Simulation summary

Within RPBE, Ru_6 cluster on the clean W-terminated WC(0001) surface (lowest form found, unreacted with the surface) (remark: the same calculation in r2SCAN+rVV10 missed its lab check; a larger cell may hold a lower, longer shape) is found to have an energy to split into adsorbed clusters of 4 and 2 atoms of 1.32 eV.
a 6-atom Ru cluster on monolayer 1T-SnS2 (lowest form found, unreacted with the surface) was studied in HSE06+D3(BJ)//r2SCAN+rVV10 (remark: the same calculation in r2SCAN+rVV10 missed its lab check; a much lower form may have been missed; a larger cell may hold a lower, longer shape; rests on an intact structure that is metastable against reacting with the surface; the program warned about an electronic state), where its energy to split into adsorbed clusters of 4 and 2 atoms equals -0.10 eV.
Ir ad-cluster of 6 atoms on Ir(111) (lowest form found, unreacted with the surface) was studied in r2SCAN+rVV10 (remark: this method missed its lab check; a larger cell may hold a lower, longer shape), where its energy to split into adsorbed clusters of 4 and 2 atoms equals 2.54 eV.
Within r2SCAN+rVV10, a 6-atom Ta cluster on monolayer WS2 (lowest form found, unreacted with the surface) (remark: this method missed its lab check; a much lower form may have been missed; rests on an intact structure that is metastable against reacting with the surface; the program warned about an electronic state) is found to have an energy to split into adsorbed clusters of 4 and 2 atoms of 6.03 eV.
monolayer WSe₂ with an adsorbed Mo_6 cluster (lowest form found, unreacted with the surface) was studied in HSE06+D3(BJ)//r2SCAN+rVV10 (remark: the same calculation in r2SCAN+rVV10 missed its lab check; rests on an intact structure that is metastable against reacting with the surface), where its energy to split into adsorbed clusters of 4 and 2 atoms equals 3.89 eV.